AM05 predicts that MgCuO2 (No. 187) (remark: doubtful: a missing or small moment may come from starting with too little spin, or none) has a DOS near EF (about ±0.2 eV) of 0.453 states/eV per atom and an average band velocity magnitude at EF of 2.940 10⁵ m/s.
GGA-PBE gives V2Al (No. 136) (-1.2% equibiaxial strain in (001)) an average volume per atom of 14 Å3/atom.
rev-vdW-DF2 gives Co2PCl (R3m) a formation energy from the elements of -0.2 eV atom⁻¹.
SevenNet-l3i5 (machine-learned potential) predicts that MnFePtNi (No. 47) has a GH of 55.12 GPa, a Hill-averaged Young's modulus of 148.0 GPa, a Voigt-Reuss-Hill Poisson ratio ν_VRH of 0.343, a speed of sound (longitudinal, polycrystalline) of 4.391 km/s, a polycrystalline transverse sound velocity of 2.149 km/s and a Debye temperature (elastic) of 308.2 K.
PET-OMAD-S (machine-learned potential) predicts that PtAu (No. 187) has an average volume per atom of 16 Å3/atom.
DFT-LDA predicts that Sr2TiPbO6 (P4/mmm) has a computed electronic band gap of 1.5 eV.
r²SCAN predicts that a freestanding sheet of ordered Hf0.5Zr0.5S2 (under an in-plane biaxial strain of +3%) has a CBM depth below vacuum of 5.1 eV.
GGA-PBE gives HfVO4 (P21/c) (+1.6% uniaxial strain along [010]) a highest spin magnetic moment among all atomic sites of 0.996 μB.
MACE-MPA-0 (machine-learned potential) predicts that ordered Hf0.5Zr0.5GeO4 (No. 6) (remark: without LO-TO splitting) has a highest phonon wavenumber at q = 0 (without LO–TO splitting) of 792 1/cm.
PET-MAD-S 1.6 (machine-learned potential) gives Ag2InSn (No. 123) (+3% equibiaxial strain in (001)) a strain energy per atom of 9.777 meV atom⁻¹ and a mean in-plane stress σ∥ (positive = tensile) of 2.224 GPa.
PBE+D3(BJ) predicts that TaMoS2Se2 (No. 156) (-2.25% equibiaxial strain in (0001)) has a DOS near EF (about ±0.2 eV) of 0.441 states/eV per atom, a strain energy per atom of 15.53 meV atom⁻¹ and a mean in-plane stress σ∥ (positive = tensile) of -5.768 GPa.
GGA-PBEsol gives Si3Ge2Sn (No. 44) (uniaxial strain ε = -0.8% along [100]) a longest Si–X distance (X = first-shell neighbor) of 2.552 angstrom and a mean strain normal to the load axis of 0.172 %.